Computed values

- product complex of the gas-phase reaction Al(CH3CH(CH3)O)(CH3)2 + SiF(OH)(OSiH3)2 → Al(OSiF(OSiH3)2)(CH3)2 + CH3CH(CH3)OH, singlet; second reactant: a molecular model of a silanol beside a fluoride; surface modeled: silica: ωB97X-D3(BJ) Al-O distance (bond that the reaction breaks) 1.95 Å, Al-O Mayer bond order (bond that the reaction breaks) 0.50, H-O distance (bond that the reaction breaks) 2.58 Å, H-O Mayer bond order (bond that the reaction breaks) 0.00, Al-O distance (bond that the reaction forms) 1.76 Å, Al-O Mayer bond order (bond that the reaction forms) 0.89
- 2×1-reconstructed, hydrogen-passivated silicon (001) surface under −3.0% epitaxial strain, neutral Pb atom on Si's site, 2.22 nm² cell: r2SCAN+rVV10 (remark: its k-points omit Γ, so the gap may be too wide) highest occupied level of the slab (with Pb in the sixth atomic layer, relative to vacuum) -4.84 eV, lowest unoccupied level of the slab (with Pb in the sixth atomic layer, relative to vacuum) -3.75 eV, highest occupied level of the slab (with Pb in the ninth atomic layer, relative to vacuum) -4.83 eV, lowest unoccupied level of the slab (with Pb in the ninth atomic layer, relative to vacuum) -3.75 eV
- NbOCl3 → NbOCl2 + Cl (gas phase): CCSD(T)//ωB97X-D3(BJ) (remark: not checked against measurements; some of this molecule's thresholds have a large triples correction) bond dissociation energy at 0 K 4.46 eV
- 4H-carborundum, defect pair of substitutional As on the Si site and a vacant Si site (As_Si–Va_Si), 4H polytype, charge -2, spin 1/2, on the quasi-cubic site of Si and the quasi-cubic site of Si, about C1 symmetry, nucleus: Si with 4 C at 1.83 to 1.91 Å, 1.83 Å from the atom with the most spin: DD-PBE0 on HSE06 geometries net spin on the atom (in its Voronoi cell) 0.007 electrons
- Si(111) surface with each topmost Si atom capped by a single OH, etch step (*Si)3Si(OH) + HCl(g) → (*Si)3SiCl + H2O(g) (HCl replacing OH), 1.15 nm² cell: HSE06-D3(BJ)//r2SCAN+rVV10 with a CCSD(T) cluster correction (remark: not checked against measurements) reaction energy (from the separated reactants to the separated products) -0.20 eV, reaction energy (from the separated reactants to the adsorbed products, before desorption) -0.36 eV, desorption energy of the gaseous product 0.16 eV
- gas-phase reaction In(NEtMe) → In + NEtMe: a collision-limit estimate on CCSD(T)//PBE0-D3(BJ) (remark: not checked against measurements; spin-orbit coupling is treated only roughly) log10 of an upper bound on the high-pressure rate constant in s⁻¹ (200 °C) -10.6, log10 of an upper bound on the high-pressure rate constant in s⁻¹ (300 °C) -5.9, log10 of an upper bound on the high-pressure rate constant in s⁻¹ (400 °C) -2.6
- Te(CF3)Cl → Te(CF3) + Cl (gas phase): r2SCAN-D4//ωB97X-D3(BJ) (remark: not checked against measurements) bond dissociation energy at 0 K 2.59 eV
- Al (aluminium) (Fm-3m), pair of substitutional Cu and Ti atoms on the Al sublattice, 108-site supercell, 4.03 Å apart, on lattice sites 3.99 Å apart, sharing 4 host neighbours: PBEsol on rescaled r2SCAN geometries (remark: the same calculation in r2SCAN missed its lab check on indium's pairs in Cu and Ag; takes r2SCAN's k-mesh correction, which is too large for this functional; may not be converged with the k-mesh) binding energy (positive if they attract) 0.042 eV
- gas-phase Pt(C2H4)(CO)3 fragmentation yielding Pt(CO)3 and C2H4: B2GP-PLYP-D3(BJ)//ωB97X-D3(BJ) (remark: not checked against measurements) bond dissociation energy at 0 K 0.45 eV
- ligand redistribution Ta(CH3)3Cl2(g) + Si2H6(g) → TaH(CH3)3Cl(g) + SiH3SiH2Cl(g): r2SCAN-D4//ωB97X-D3(BJ) (remark: not checked against measurements) reaction enthalpy at 298 K 102.0 kJ/mol
- low-density amorphous InGaZnO4 (5.24 g/cm³), O atom (bonded to 2 In, 1 Ga and 1 Zn at 1.83 to 2.63 Å), defect-free, quenched sample 2: r2SCAN meta-GGA (remark: such values missed their lab check; a learned potential made the glass) quadrupole coupling C_Q of ¹⁷O 4.22 MHz, field-gradient asymmetry η 0.04
- monoclinic hafnium(IV) oxide (P2_1/c), defect pair of substitutional F on the O site and substitutional N on the O site (F_O–N_O), charge -1, spin 1/2, on the O site with 4 Hf at a mean 2.20 Å and the O site with 3 Hf at a mean 2.08 Å, about C1 symmetry, nucleus: Hf with 7 O at 2.05 to 2.26 Å, 5.65 Å from the atom with the most spin: HSE06 hybrid DFT (remark: hardly checked against measurements for such a metal; the orbital term is left out, and may be large; the isotropic part lacks core polarization) principal ¹⁷⁷Hf hyperfine value (smallest in size) 17.2 MHz, principal ¹⁷⁷Hf hyperfine value (middle in size) 18.3 MHz, principal ¹⁷⁷Hf hyperfine value (largest in size) 18.8 MHz
- CF2 adsorbed on the clean TiN(100) surface, coverage 0.86 per nm², intact: rev-vdW-DF2 shortest bond from adsorbate C to surface Ti 2.12 Å
- Pd3Tl2Se2 (R-3m), r2SCAN structure: r2SCAN+SOC product ρλ of resistivity and mean free path (constant mean free path, along a) 24.6 ×10⁻¹⁶ Ω m², product ρλ of resistivity and mean free path (constant mean free path, along c) 29.8 ×10⁻¹⁶ Ω m², product ρλ of resistivity and mean free path (constant mean free path, from the conductivity's mean over directions) 26.1 ×10⁻¹⁶ Ω m²
- gas-phase reaction HN(CH3)2 + Si(OH)(OSiH3)3 → H2O + Si(OSiH3)3(N(CH3)2), second reactant: a molecular model of a lone silanol; surface modeled: silica: transition-state theory with Eckart tunneling on PW6B95-D3(BJ)//ωB97X-D3(BJ) (remark: not checked against measurements) log10 of the rate constant in cm³ molecule⁻¹ s⁻¹ (100 °C, high-pressure limit) -30.6, log10 of the rate constant in cm³ molecule⁻¹ s⁻¹ (200 °C, high-pressure limit) -27.7, log10 of the rate constant in cm³ molecule⁻¹ s⁻¹ (300 °C, high-pressure limit) -25.8, log10 of the rate constant in cm³ molecule⁻¹ s⁻¹ (400 °C, high-pressure limit) -24.4
- amorphous Ta2O5 surface with an OH density of 4.7 nm⁻², reaction Ru(PhEt)(Et-chd) → RuC8H12* + C8H10* (Ru(PhEt)(Et-chd) = (1-ethyl-1,4-cyclohexadiene)(ethylbenzene)ruthenium), 1.27 nm² cell, gas at 10 Pa: transition-state theory on HSE06-D3(BJ)//r2SCAN+rVV10 (remark: r2SCAN+rVV10 missed its lab check on sticking probabilities; a lower path may exist; crowded by its periodic images; one patch of a glass that a learned potential made; the saddle may be that of another motion; the slab has a lower form; with estimated vibrations) log10 of the rate constant of the reaction from the adsorbed state in s⁻¹ (250 °C) -7.0
- monoclinic zirconium(IV) oxide (P2_1/c), defect pair of substitutional N on the O site and H in an interstitial position (N_O–H_i), in its lowest form at each charge: HSE06 hybrid DFT (remark: the pair may not be bound; not checked against measurements) change in formation energy at a hydrostatic volume change of -1.5% (charge -2, Fermi level at the valence band top) 118 meV, change in formation energy at a hydrostatic volume change of +1.5% (charge -2, Fermi level at the valence band top) -73 meV, change in formation energy at +2% biaxial strain in the (001) plane (charge -2, Fermi level at the valence band top) -311 meV, change in formation energy at -1% strain under uniaxial stress along [100] (charge -2, Fermi level at the valence band top) 131 meV, change in formation energy at +1% strain under uniaxial stress along [100] (charge -2, Fermi level at the valence band top) -123 meV
- Heusler LiRhGa2, (111) top surface, current in that plane and perpendicular to [10-1], single crystal with fully diffuse surfaces: r2SCAN + a Boltzmann size-effect model (remark: not checked against measurements; its bulk resistivity comes from a calculation that missed its lab check) square-wire resistivity at 295 K (5 nm wide) 31.7 μΩ cm, square-wire resistivity at 295 K (10 nm wide) 23.8 μΩ cm, square-wire resistivity at 295 K (20 nm wide) 20.0 μΩ cm
- the gas-phase dissociation Ru(allyl)2(CO)2⁻ (rearranged) → Ru(allyl)2(CO)⁻ + CO: ωB97M-V//ωB97X-D3(BJ) (remark: not checked against measurements) dissociation energy at 0 K 0.93 eV
- the gas-phase reaction MoF5 → MoF4 + F: a collision-limit estimate on r2SCAN-D4//PBE0-D3(BJ) with Lindemann falloff (remark: not checked against measurements) log10 of an upper bound on the rate constant in s⁻¹ (300 °C, in 100 Pa of N2) -21.5
- gaseous GeCl3(OH)⁺, doublet, cation of: trichloro(hydroxy)germane: ωB97X-D3(BJ) zero-point energy 0.491 eV, lowest harmonic wavenumber 96 cm-1, highest harmonic wavenumber 3821 cm-1
- adsorbate-free In2O3(111) (bixbyite), reaction InCl3* + CH3CN(g) → InCl3(CH3CN)* at a top In atom (originally bonded to 5 O), 1.78 nm² cell: HSE06-D3(BJ)//r2SCAN+rVV10 (remark: not checked against measurements; a state may be metastable; the last uptake includes an O atom's return to its site) reaction energy of the ligand's uptake -0.71 eV
- OH-terminated amorphous SiO2 (4.1 OH nm⁻²), C atom (in a molecule with no bond to the surface; bonded to 3 H and N; one of 4 alike) of intact adsorbed Zr(NEtMe)4, coverage 0.69 per nm²: r2SCAN ΔSCF on r2SCAN+rVV10 geometries (remark: not checked against measurements; one small patch, and a learned potential made the glass; the surface is metastable, as it has a lower form; at best metastable, as a reacted form is lower) core-level C 1s binding-energy shift (relative to C bonded to 3 H and N in gaseous Zr(NEtMe)4) 0.14 eV, initial-state part of the C 1s shift (relative to C bonded to 3 H and N in gaseous Zr(NEtMe)4) 0.68 eV, final-state (screening) part of the C 1s shift (relative to C bonded to 3 H and N in gaseous Zr(NEtMe)4) -0.54 eV
- 3R-moly disulfide, substitutional La on the Mo site (La_Mo): HSE06 hybrid DFT distance from the La atom to its nearest neighbour, S (charge 0) 2.68 Å, displacement of the La atom from the lattice site (charge 0) 0.29 Å, distance from the La atom to its nearest neighbour, S (charge -1) 2.69 Å, displacement of the La atom from the lattice site (charge -1) 0.01 Å, distance from the La atom to its nearest neighbour, S (charge -2) 2.69 Å, displacement of the La atom from the lattice site (charge -2) 0.03 Å